DFT results

zinc blende cadmium telluride [F-43m], Si incorporated on the Te sublattice, 1 in every 16 substituted by DFT (r2SCAN) (remark: doubtful) → net spin magnetisation per cell 0.243 μB, largest on-site spin moment 0.034 μB
Pd3SiSr [P4/nmm], neutral Sr monovacancy, 40 atoms per supercell by DFT (r2SCAN) → electronic DOS in a window of about ±0.4 eV centered on the Fermi energy 0.399 states/eV per atom
Bi3Cd2SbSn2 [C2] by BEEF-vdW → electronic DOS in a window of about ±0.4 eV centered on the Fermi energy 0.143 states/eV per atom
ZrTiAg [P4/nmm] by DFT (LDA) (remark: doubtful: it includes the strain energy of another functional's geometry) → formation energy -0.06 eV atom⁻¹